DFT results

Task: estimate the r2SCAN+rVV10 result for non-crystalline (Hf₀.₅₉Ti₀.₄₁)O₂ (remark: a learned potential made the glass).
Answer: density ρ 7.322 g/cc, modulus of elasticity 141.090 GPa, ⟨CN_cation⟩ 6.128, average bond distance 2.041 angstrom and formation energy per atom -3.552 eV atom⁻¹